MACE-MPA-0 (machine-learned potential) predicts that Na_Li in Rb2LiCdF6 (No. 225) (substituted fraction x = 1/4) has a substitution energy E_sub of 0.26 eV.
r2SCAN predicts that a (110) slab of Sr2MgZn (film thickness ~14 Å, plane indexed on the ordered lattice, Hg replacing the outermost Zn atoms) has a density of electronic states g(E) within roughly 0.2 eV on either side of the Fermi level of 0.817 states/eV per atom.
WC predicts that the (10-10) face of Ca2YGa6 (No. 191) (19.0 Å thick layer) has a work function φ of 4.07 eV.
rVV10 gives HfSn3S5Se3 (No. 6) an E_form of -0.67 eV/atom.
PBEsol gives Ru substituting for Fe in Mn3FeAl4 (P4/mmm) (1 in 4) a substitution energy E_sub of -0.38 eV.
r2SCAN predicts that the (10-10) face of BaRh2Sn (No. 194) (3.9 Å thick layer) has an E_surf of 1.23 J m-2.
HSE06+D3(BJ) predicts that a nanosheet of BiGaSnTe (No. 160) (2-layer slab) (remark: doubtful) has an IP of 4.06 eV.
r2SCAN gives Nb2MoAlC2 (No. 156) a lattice parameter a of 3.090 Å and a cell parameter along the c axis of 19.02 Å.
r2SCAN predicts that neutral vanadium on the tantalum site in TaVRh6 (No. 123) (supercell size: 32 atoms, reference: pure elements) has a ΔEf of 0.92 eV.
rVV10 gives a nanosheet of Ti2Mo3S10 (No. 8) (thickness 1 layer) an E_vac − E_CBM of 6.19 eV.
r2SCAN predicts that Mg6Cd9Bi2Se13 (No. 1) (small pair separation) (remark: doubtful: the reference from which the result counts may be unsound) has a defect–defect interaction energy (negative if attractive) of -0.926 eV.
HSE06 gives the (110) face of Mg4Pd5Cu (No. 123) (8.9 Å thick layer) a work function φ of 4.07 eV.
MS-B86bl gives CaGe2P2 (No. 166) a density of electronic states g(E) within roughly 0.4 eV on either side of the Fermi level of 0.106 states/eV per atom.
r2SCAN predicts that H_i⁰ in In6GaN7 (No. 148) (28 atoms per supercell) has a calculated largest energy gap near the Fermi level of 0.499 eV and a calculated highest occupied to lowest unoccupied eigenvalue gap of 0.000 eV.
HSE03 gives Rh2Ni (No. 59) a calculated bandgap energy of 0.00 eV.
WC gives the (110) face of MnFeAl2 (No. 225) (4.1 Å thick layer) a calculated bandgap energy of 0.00 eV.
SevenNet-0 (machine-learned potential) predicts that Ga substituting for Zn in CsAuZnTe2 (C2/m) (1 in 6) has a substitution energy E_sub of 0.16 eV.
PBEsol gives Ti6CSb2 (Fm-3m) a mean atomic volume of 15.7 Å^3/atom.
HSE06 predicts that Br_F in KAgZrF6 (No. 149) (x_Br = 8.33%) has a calculated largest energy gap near the Fermi level of 4.787 eV and a calculated highest occupied to lowest unoccupied eigenvalue gap of 4.787 eV.
PBEsol predicts that the (101) surface of LaRu2Sb2 (I4/mmm) (4.1 Å film) has a density of electronic states g(E) within roughly 0.2 eV on either side of the Fermi level of 1.128 states/eV per atom.
r2SCAN gives LiHg11Se6Te6 (No. 1) (middle one of the dopant pairs) a shortest Li–Li distance of 7.074 Å.
rVV10 predicts that a nanosheet of TiSn2TaS8 (No. 10) (3-layer slab) (remark: doubtful: the cells may differ in a second way, such as a distortion that only some of them made, so their differences needn't come from the stated change) has a density of electronic states g(E) within roughly 0.2 eV on either side of the Fermi level of 0.201 states/eV per atom.
PBEsol+D3 gives a nanosheet of CdAt2 (No. 166) (thickness 1 layer) a calculated lowest direct bandgap of 2.026 eV.
PBEsol gives V_Br⁰ in RbMnCl2Br (No. 140) (30 atoms per supercell) an average displacement of first-nearest-neighbor atoms away from the defect site of 0.223 Å and a maximum host-atom displacement of 0.279 Å.
r2SCAN gives Au3In2Sn (P21/m) a density of electronic states g(E) within roughly 0.4 eV on either side of the Fermi level of 0.305 states/eV per atom.
r2SCAN gives the (001) face of RuSeTe (No. 198) (9.2 Å thick layer) a calculated bandgap energy of 0.63 eV.
PET-OMat-S (machine-learned potential) gives the (100) surface of LaSnSe (P4/nmm) (8.4 Å film) an E_surf of 0.76 J m-2.
PBEsol gives Mg4Se3O (No. 221) an E_onset (α = 10 μm⁻¹) of 3.179 eV, a R(589 nm) of 21.55 %, a 589 nm refractive index of 2.731, a k at 589 nm of 0.071, a 193 nm refractive index of 2.136 and a k at 193 nm of 2.323.
r2SCAN predicts that the (11-20) face of HfN (No. 194) (6.3 Å thick layer) has an E_surf of 2.63 J m-2.
BEEF-vdW predicts that the (11-20) face of ScPtNiGa (No. 187) (8.3 Å thick layer) (remark: doubtful: it includes the strain energy of another functional's geometry) has an E_surf of 1.42 J m-2.
HISS gives Ta_V in Ti2VMo5 (No. 139) (substituted fraction x = 1/4) a density of electronic states g(E) within roughly 0.4 eV on either side of the Fermi level of 0.860 states/eV per atom.
HISS gives Ca4Al3GaAs4O4 (No. 8) a me* of 0.30 m₀.